When the C54-TiSi₂(111) slab with one As atom substituted at the Ti site 1.0 Å below its Si-terminated surface (As relaxes to an off-site position, axes chosen so that a < b < c) is calculated with r2SCAN+rVV10 on rescaled rev-vdW-DF2 geometries (remark: the same calculation in rev-vdW-DF2 missed its lab check on pure metals; the clean surface is partly reconstructed), the substitutional impurity formation energy (μ_As set by gaseous AsH₃ minus 3/2 H₂, μ_Ti by bulk solid Ti) is 1.47 eV and the segregation energy E_seg with respect to the same type of site at a depth of 4.7 Å (negative if this site is favoured) is -2.62 eV.
When the reaction star-C4* → CCC* + C* on Ni/Si-terminated NiSi(111) (star-C4: three bare carbon atoms around a fourth) is calculated with harmonic transition-state theory on RPBE//rev-vdW-DF2 (remark: the surface itself rearranges), the log10 k_fwd (s⁻¹) at 200 °C is -1.1, the log10 k_fwd (s⁻¹) at 300 °C is 1.5, the log10 k_fwd (s⁻¹) at 400 °C is 3.3 and the log10 of the reverse reaction rate per site in s⁻¹ at unit coverages and 300 °C is -4.9.
We ran HSE06 on Cl at an interstitial site in tetragonal zirconia (remark: this charge state isn't settled) and found that its r_min(Cl–O), charge state q = +5 is 1.50 Å, its r_min(Cl–O), charge state q = +3 is 1.63 Å, its r_min(Cl–O), charge state q = +1 is 1.78 Å and its r_min(Cl–Zr), charge state q = -1 is 2.46 Å.
We ran LAK on interstitial F in a stack of amorphous HfO2 between Ti3AlC(001) electrodes (1.7 Å from the electrode's outer plane at interface 1, 7.2×10¹³ per cm²) (remark: one site in one model; far spins add noise; not checked against measurements) and found that its formation energy with the electron reservoir at the electrode Fermi level and F₂ molecules as the atomic reservoir is -4.55 eV.
When Na-Y co-doped wurtzite ZnO with 4.17% Na and 4.17% Y on the cation sites (zero external stress, random alloy modelled by one Zn₄₄Na₂Y₂O₄₈ SQS, no domain walls) is calculated with PBEsol (remark: the same calculation in r2SCAN+rVV10 missed its lab check), the d33 piezoelectric coefficient is 17.4 pm/V, the d31 piezoelectric coefficient is -8.1 pm/V, the d15 piezoelectric coefficient is -13.9 pm/V and the clamped-film piezoelectric coefficient d33,f along c is 8.06 pm/V.
When Y on Al's site at the intrinsic stacking fault on (111) in AlP [F-43m] (charge 0) is calculated with r2SCAN (VASP), the relaxation volume far from the fault is 18.0 Å3.
When the reaction MoO(NH3)(OH)* → MoO(H2O)(NH2)* on Mo/N-terminated β-Mo2N(001) is calculated with rev-vdW-DF2 (remark: this method puts whole depositions too far uphill), the ΔrE for separately adsorbed species is 0.44 eV.
When a C atom (bonded to H and 3 C) of gaseous isobutane (isolated molecular species) is calculated with r2SCAN on r2SCAN+rVV10 geometries, the ground-state QTAIM charge of C is 0.10 e and the C Bader charge (core-hole state, incl. hole charge) is -1.05 e.
We ran rev-vdW-DF2 on dissociation of adsorbed Ir(CH₃C(O)CC(CH₃)O)(CO)₂ into adsorbed Ir(CO)₂ and adsorbed CH₃C(O)CC(CH₃)O on Ir(211) (remark: this method missed its lab check) and found that its forward barrier Ea,fwd, referenced to the adsorbed reactant is 0.37 eV.
When a Li atom occupying a W lattice site in 2H-tungsten disulfide is calculated with G₀W₀@r2SCAN + r2SCAN+rVV10 relaxation energies (remark: a charge may not be stable; an unsure finite-size correction; a doubtful quasiparticle; not converged with the cell's size; not checked against measurements), the (2-/3-) triple acceptor level above the valence band is 1.72 eV.
We ran ωB97X-D3(BJ) on gaseous SiOBr⁻ (singlet, anion of: bromooxosilicon) and found that its harmonic vibrational wavenumber (mode 1 of 3, in increasing order) is 165 cm-1, its harmonic vibrational wavenumber (mode 2 of 3, in increasing order) is 297 cm-1 and its harmonic vibrational wavenumber (mode 3 of 3, in increasing order) is 1176 cm-1.
We ran ωB97M-V/C-PCM//B3LYP-D4 on hydrolytic Si–N scission by the acid H₃O⁺(aq) in a Si(OH)₃-NH₂ cluster representing silicon nitride (1 further explicit water, etchant at 1 mol/L, associative path) (remark: this method missed its lab check; with so few waters the separated reactants lie too high, so the etchant seems too reactive) and found that its free energy of the pre-reaction complex with respect to the isolated reactants at 25 °C is -43.2 kJ/mol, its G_rel of the 1st TS (forming Si–O bond, 25 °C, zero at separated reactants) is -34.5 kJ/mol, its Gibbs free energy of the intermediate (adduct) relative to the separated reactants at 25 °C is -40.7 kJ/mol, its relative Gibbs energy of TS2 (Si-N cleavage and H transfer, 25 °C, separated reactants = 0) is 1.5 kJ/mol and its relative Gibbs energy of the post-reaction complex (25 °C, separated reactants as zero) is -109.9 kJ/mol.